First-principles data

r²SCAN+D3(BJ)-ATM predicts that the (110) facet of La3CuO6 (P2/m) (thickness t = 12.6 Å) has an ionization potential (IP) of 5.36 eV.
DFT (PBEsol) predicts that the (100) surface of LuBiO3 (Pnma) (6.1 Å film) has an ionization potential (IP) of 5.51 eV.
HISS gives the (110) facet of CuV2O6 (P-1) (thickness t = 12.8 Å) an ionization potential (IP) of 9.82 eV.
HSE06 hybrid DFT predicts that the (010) facet of CdZnSeTe (Cc) (thickness t = 17.2 Å) has an ionization potential (IP) of 5.94 eV.